DFT results

Formula	Symmetry	Case	Functional	Remark	Result
monoclinic Fe3CoPt2	P2/m, No. 10	biaxially strained by -3.6% in the (010) plane, cell otherwise fixed	r2SCAN meta-GGA	-	D(E) averaged from about 0.2 eV below to about 0.2 eV above E_F 0.389 states/eV per atom; spin polarization near E_F -37.24 %; maximum local spin moment 3.007 Bohr magnetons
triclinic C12H18Cd2Cl4N6Te2	P-1, No. 2	-	B3PW91	-	calculated direct gap E_g,dir 3.216 eV
Ta2TiSiC4	P3m1	+2% biaxial strain in the (10-10) plane	AM05	-	D(E) averaged from about 0.2 eV below to about 0.2 eV above E_F 0.476 states/eV per atom; total energy per atom referenced to zero strain 8.479 meV per atom; average in-plane stress (tensile positive) 5.451 GPa
rhombohedral BaAl2TiO6	R3, No. 146	ordered, space group R3, 33% unlike pairs	r2SCAN meta-GGA	-	atomic volume 13.8 Å³/atom
Al2TaNbO8	P-1	-	r2SCAN meta-GGA	-	atomic volume 10.0 Å³/atom
tetragonal Cu2CoPbSe4	I-42m, No. 121	-	vdW-DF-cx	doubtful: it includes the strain energy of another functional's geometry	ΔH_f -0.12 eV per atom
tetragonal Sc3Ru2Ga	P4/mmm, No. 123	-	MACE-MPA-0 (machine-learned potential)	without LO-TO splitting	highest optical phonon frequency at Γ 277 cm^-1
In5AlP5As	P3m1	-	DFT (PBEsol)	-	directional harmonic mean hole mass ⟨1/m_h*⟩⁻¹ 0.161 m_e